DFT (PBE) predicts that a sheet of SnPt3S8 has a valence band maximum below the vacuum level of 6.19 eV.
DFT-LDA predicts that a sheet of GeBiSbTe4 has a valence band maximum below the vacuum level of 5.27 eV.
HSE06 hybrid DFT gives a 2D sheet of Ge1 Hg1 S2 (in the HgGeSe2 lattice) (remark: doubtful) a valence band maximum below the vacuum level of 6.37 eV.
HSE06 hybrid DFT gives a 2D sheet of Ge1 Se2 Sn1 (in-plane strain: +3%, biaxial) a valence band maximum below the vacuum level of 5.41 eV.